According to DFT-HSE06, the Ge₃MoNb₄ (1 0 1) surface (I4/mcm) (11.3 Å film) has a N(E) within ~0.2 eV of EF of 0.359 states/eV per atom.